Simulation summary

Calculations on CH2CHCHC bound to the Si-terminated (210) face of HfSi (unit cell with b < c < a) with RPBE//rev-vdW-DF2 (remark: the same calculation in rev-vdW-DF2 missed its lab check) yield a formation energy (against CH4(g) and H2(g)) of 5.22 eV. With rev-vdW-DF2, we obtain for SiH3SiH2 adsorbed on Ni-terminated δ-Ni2Si(100) (axes b < a < c) precovered with 22.9 Ni per nm² (supercell area of 1.05 nm²) (remark: this method missed its lab check on clean surfaces; a pose with a barely broken bond is lower; an adsorbed state may be short-lived) a formation energy (against SiH4(g) and H2(g)) of -2.90 eV. With rev-vdW-DF2, we obtain for atomic C adsorbed on Ir(100) (remark: this method missed its lab check) a formation energy (against CH4(g) and H2(g)) of 0.90 eV. With HISS, we obtain for interstitial oxygen in amorphous gallium zinc oxide (Ga:Zn = 2:1) (at a site where it rests at charge 0 as a peroxide ion, with O bonded to Ga at 1.90 Å, and O bonded to Zn at 2.05 Å, Zn at 2.08 Å, Ga at 2.19 Å, Fermi level at the conduction band minimum, against ½O2) (remark: a learned potential made the glass; not checked against measurements, and a related check on crystals missed; a single hole may be bound too weakly; one site in one model; includes a lasting rearrangement of the glass) a formation energy (charge -1) of -0.53 eV. With r2SCAN+rVV10//rev-vdW-DF2, we obtain for SiH2CH3 adsorbed on Ni/Si-terminated NiSi(111) precovered with 7.8 Ni per nm² (1.16 nm² cell) (remark: the same calculation in rev-vdW-DF2 missed its lab check on clean surfaces; a bond is so stretched that an adsorbate may be little more than its pieces; an adsorbed state may be short-lived) a formation energy (against CH4(g), SiH4(g) and H2(g)) of -1.76 eV and a change in adsorption energy from the clean surface (positive if weaker) of -0.96 eV. With r2SCAN+rVV10//rev-vdW-DF2, we obtain for CH3CHOH adsorbed on Ru(0001) precovered with 2.9 CH2CHCH2 per nm² (1.02 nm² cell) (remark: the same calculation in rev-vdW-DF2 missed its lab check on clean surfaces) a formation energy (against CH4(g), H2O(g) and H2(g)) of 1.45 eV and a change in adsorption energy from the clean surface (positive if weaker) of 0.21 eV. With DFT-r2SCAN, we obtain for P on In's site near the interface of Al2O3 on In-terminated InP(001) (3.0 Å into the InP from interface 1, the upper cation-terminated (001) face of InP against Al2O3, at a site bonded to 4 P, Fermi level at the VBM of InP, against black P and tetragonal In) (remark: one site in one model; includes a wider rearrangement of the stack; not checked against measurements) a formation energy (charge +2) of 1.50 eV. Calculations on COOH on Mo(321) with 3.6 preadsorbed N(CH3)2 per nm² (supercell area of 1.11 nm²) with rev-vdW-DF2 (remark: this method missed its lab check on clean surfaces) yield a formation energy (against H2O(g), CH4(g) and H2(g)) of 0.47 eV and a change in adsorption energy from the clean surface (positive if weaker) of 0.10 eV.